Computed values

We ran r2SCAN+rVV10 on NbO2Br (Pnma, no. 62) and found that its quadrupole coupling size (Br) is 189 MHz and its highest NQR line (Br) is 95.5 MHz. We ran r2SCAN on SrMg2Pt2 (I4/mmm) and found that its quadrupole coupling size (Mg) is 1.98 MHz and its highest NQR line (Mg) is 0.593 MHz. When SrRuIn4 (Pmma) is calculated with r2SCAN, the quadrupole coupling size (Ru) is 22.6 MHz and the highest NQR line (Ru) is 6.06 MHz. When BiIn2Pd6 (P-62m, no. 189) is calculated with r2SCAN, the quadrupole coupling size (Bi) is 278 MHz and the highest NQR line (Bi) is 46.4 MHz. We ran r2SCAN+rVV10 on ScCaTe2 (R-3m, no. 166) and found that its quadrupole coupling size (Sc) is 1.95 MHz, its highest NQR line (Sc) is 0.419 MHz and its field gradient Vzz (Te) is -0.03 ×10²¹ V/m². We ran r2SCAN on ZrMg2Sc4 (Cmmm, no. 65) and found that its quadrupole coupling size (Zr) is 8.33 MHz and its highest NQR line (Zr) is 2.27 MHz. We ran r2SCAN on Ga2InSc3 (P4/mmm, no. 123) and found that its quadrupole coupling size (Ga) is 35.5 MHz and its highest NQR line (Ga) is 17.7 MHz. We ran r2SCAN on Co6MoV (P4/mmm, no. 123) and found that its quadrupole coupling size (Mo) is 0.091 MHz and its highest NQR line (Mo) is 0.027 MHz. When C7H7Cl2NO2S (P-1, no. 2) is calculated with r2SCAN+rVV10, the quadrupole coupling size (S) is 7.70 MHz and the highest NQR line (S) is 3.94 MHz. We ran r2SCAN on AuPtLaCa (Amm2, no. 38) and found that its quadrupole coupling size (La) is 13.0 MHz and its highest NQR line (La) is 2.49 MHz. When AlRu2Si (P4/mmm, no. 123) is calculated with r2SCAN, the quadrupole coupling size (Al) is 2.30 MHz, the highest NQR line (Al) is 0.691 MHz, the field gradient Vzz (Si) is -0.66 ×10²¹ V/m² and the field gradient's asymmetry (Si) is 0.00. When CuTe2Br (P21/c, no. 14) is calculated with r2SCAN+rVV10, the quadrupole coupling size (Br) is 85.3 MHz and the highest NQR line (Br) is 49.2 MHz. We ran r2SCAN on SrGe2B2O8 (Pnma) and found that its quadrupole coupling size (Ge) is 12.4 MHz, its highest NQR line (Ge) is 1.93 MHz, its field gradient Vzz (B) is -0.43 ×10²¹ V/m², its field gradient's asymmetry (B) is 0.70, its quadrupole coupling size (B) is 0.418 MHz and its highest NQR line (B) is 0.225 MHz. We ran r2SCAN+rVV10 on Au3Rb6IBr2 (C2/m, no. 12) and found that its quadrupole coupling size (Br) is 5.38 MHz and its highest NQR line (Br) is 3.00 MHz. When PtNiHf4 (I422, no. 97) is calculated with r2SCAN, the quadrupole coupling size (Ni) is 2.69 MHz and the highest NQR line (Ni) is 1.34 MHz. We ran r2SCAN+U on K2Li2NpO4 (C2/m) and found that its quadrupole coupling size (Li) is 0.093 MHz and its highest NQR line (Li) is 0.046 MHz. When RuBaPoO6 (P312, no. 149) is calculated with r2SCAN, the quadrupole coupling size (O) is 4.81 MHz and the highest NQR line (O) is 1.31 MHz. When Zr4NbGa3 (I4/mcm) is calculated with r2SCAN, the quadrupole coupling size (Nb) is 71.6 MHz and the highest NQR line (Nb) is 11.9 MHz. When SnRu2Mg2 (P4/mbm, no. 127) is calculated with r2SCAN, the quadrupole coupling size (Ru) is 84.4 MHz, the highest NQR line (Ru) is 25.2 MHz, the field gradient Vzz (Sn) is 32.9 ×10²¹ V/m² and the field gradient's asymmetry (Sn) is 0.00. We ran r2SCAN on Cr2Ir3Zn (P4/mmm) and found that its quadrupole coupling size (Zn) is 3.46 MHz and its highest NQR line (Zn) is 1.04 MHz. We ran r2SCAN on HfMg14Ca (P-6m2, no. 187) and found that its quadrupole coupling size (Hf) is 541 MHz and its highest NQR line (Hf) is 116 MHz. We ran r2SCAN on GaCoDy (Pnma, no. 62) and found that its quadrupole coupling size (Ga) is 20.2 MHz and its highest NQR line (Ga) is 10.2 MHz. We ran r2SCAN on CuV (P21/m, no. 11) and found that its quadrupole coupling size (Cu) is 3.73 MHz and its highest NQR line (Cu) is 2.06 MHz. When InPdZr6 (I4/mmm, no. 139) is calculated with r2SCAN, the quadrupole coupling size (In) is 196 MHz and the highest NQR line (In) is 32.7 MHz.